Calculated properties

When a Zn atom (bonded to 4 O; 2.64 Å from the defect) at interstitial H (charge -1; as a hydroxyl; nearest metals Zn at 2.5 Å, Zn at 2.6 Å, Zn at 2.7 Å, Zn at 2.7 Å and Zn at 2.8 Å) in amorphous indium zinc oxide with an atomic In:Zn ratio of 1:3 is calculated with LAK on r2SCAN geometries (remark: such values missed their lab check; a learned potential made the glass; it may ionize in a larger cell; metals trap two of the electrons, and in HSE06 such forms are almost never as stable as charge +1; includes a lasting rearrangement of the glass), the ⁶⁷Zn quadrupolar coupling constant C_Q is 15.1 MHz.
When a Zn atom (bonded to 4 O; 3.59 Å from the defect) at an O vacancy holding one H (charge -1; as H on metal; the missing O was bonded to 2 Ga and 2 Zn; nearest metals Zn at 1.8 Å, Zn at 2.2 Å, Ga at 2.7 Å, Ga at 3.1 Å and Ga at 3.4 Å) in In-Ga-Zn oxide (amorphous, 1:3:6 metal atomic ratio) is calculated with HSE06 on r2SCAN geometries (remark: such values missed their lab check; a learned potential made the glass; it may ionize in a larger cell; metals trap two of the electrons, and in HSE06 such forms are almost never as stable as charge +1), the ⁶⁷Zn quadrupolar coupling constant C_Q is -15.4 MHz.
When a Zn atom (bonded to 4 O; 3.90 Å from the defect) at an O vacancy holding two H (charge 0; as two H on metals; the missing O was bonded to 1 Ga and 3 Zn; nearest metals Ga at 1.7 Å, Zn at 2.2 Å, Zn at 2.4 Å, Zn at 2.5 Å and Zn at 3.3 Å) in amorphous gallium zinc oxide with an atomic Ga:Zn ratio of 1:2 is calculated with r2SCAN (remark: such values missed their lab check; a learned potential made the glass; includes a lasting rearrangement of the glass), the ⁶⁷Zn quadrupolar coupling constant C_Q is 16.0 MHz and the η$_{Q}$ is 0.87.